Task: estimate the r2SCAN meta-GGA result for β-Li3PO4 in Pmn21.
Answer: maximum thickness-mode coupling k_t² for longitudinal bulk acoustic waves 5.3 %, maximum longitudinal piezoelectric coefficient d_33 6.1 pC/N, highest longitudinal piezoelectric stress constant 0.64 C m⁻², highest e31,f of a substrate-clamped film 0.52 C m⁻², piezoelectric voltage coefficient g_33 along the direction of its maximum 107.7 mV m/N and max. harvester FoM e31,f²/ε 5.1 GPa

Q: What does r²SCAN+U, with HSE06's ε∞ give for BaFe2O4 in Cmc2_1?
A: The maximum thickness-mode coupling k_t² for longitudinal bulk acoustic waves is 3.7 %, the piezoelectric voltage coefficient g_33 along the direction of its maximum is 80.9 mV m/N, the max. harvester FoM e31,f²/ε is 2.2 GPa and the k²_max (thickness-shear mode) is 3.1 %.